DFT results

vapor-phase conversion of MoF6 and SiH(CH3)3 into MoHF5 and SiF(CH3)3 by exchange of ligands | ωB97M-V//ωB97X-D3(BJ) | Eckart tunnelling factor κ at 100 °C for the highest TS: 1 | Eckart tunnelling factor κ at 200 °C for the highest TS: 1 | Eckart tunnelling factor κ at 300 °C for the highest TS: 1 | Eckart tunnelling factor κ at 400 °C for the highest TS: 1
vapor-phase conversion of WF6 and SiH2Cl2 into WHF5 and SiHCl2F by exchange of ligands | ωB97M-V//ωB97X-D3(BJ) | Eckart tunnelling factor κ at 100 °C for the highest TS: 1 | Eckart tunnelling factor κ at 200 °C for the highest TS: 1 | Eckart tunnelling factor κ at 300 °C for the highest TS: 1 | Eckart tunnelling factor κ at 400 °C for the highest TS: 1
gas-phase reaction SiCl(CH3)3 + Si(NH2)4 → Si(CH3)3(NH2) + SiCl(NH2)3, second reactant: a molecular model of an amino group; surface modeled: silicon nitride | ωB97M-V//ωB97X-D3(BJ) | Eckart tunnelling factor κ at 100 °C for the highest TS: 1 | Eckart tunnelling factor κ at 200 °C for the highest TS: 1 | Eckart tunnelling factor κ at 300 °C for the highest TS: 1 | Eckart tunnelling factor κ at 400 °C for the highest TS: 1
the gas-phase silylation YCl3 + SiH4 → Y(SiH3)Cl2 + HCl | ωB97M-V//ωB97X-D3(BJ) | Eckart tunnelling factor κ at 100 °C for the highest TS: 1 | Eckart tunnelling factor κ at 200 °C for the highest TS: 1 | Eckart tunnelling factor κ at 300 °C for the highest TS: 1 | Eckart tunnelling factor κ at 400 °C for the highest TS: 1
gas-phase silylation Ir(CH2CHCHCH2)Cp + SiH4 → Ir(CH2CHCHCH2)(SiH3) + CpH | ωB97M-V//ωB97X-D3(BJ) | Eckart tunnelling factor κ at 100 °C for the highest TS: 1 | Eckart tunnelling factor κ at 200 °C for the highest TS: 1 | Eckart tunnelling factor κ at 300 °C for the highest TS: 1 | Eckart tunnelling factor κ at 400 °C for the highest TS: 1
gas-phase reaction HN(CH3)2 + SiCl(OSiH3)3 → HCl + Si(OSiH3)3(N(CH3)2), second reactant: a molecular model of a chloride; surface modeled: silica | ωB97M-V//ωB97X-D3(BJ) | Eckart tunnelling factor κ at 100 °C for the highest TS: 1 | Eckart tunnelling factor κ at 200 °C for the highest TS: 1 | Eckart tunnelling factor κ at 300 °C for the highest TS: 1 | Eckart tunnelling factor κ at 400 °C for the highest TS: 1
vapor-phase conversion of Co(CH2CHCH2)(CO)3 and SiH2Cl2 into CoCl(CO)3 and SiH2ClCH2CHCH2 by exchange of ligands | ωB97M-V//ωB97X-D3(BJ) | κ_Eck (highest-energy TS, triplet channel, 100 °C): 1 | κ_Eck (highest-energy TS, triplet channel, 200 °C): 1 | κ_Eck (highest-energy TS, triplet channel, 300 °C): 1 | κ_Eck (highest-energy TS, triplet channel, 400 °C): 1
gas-phase oxidative addition Ru(CH3)Cp(CO) + NH3 → RuH(CH3)(NH2)Cp(CO) | ωB97M-V//ωB97X-D3(BJ) | Eckart tunnelling factor κ at 100 °C for the highest TS: 1.8 | Eckart tunnelling factor κ at 200 °C for the highest TS: 1.4 | Eckart tunnelling factor κ at 300 °C for the highest TS: 1.3 | Eckart tunnelling factor κ at 400 °C for the highest TS: 1.2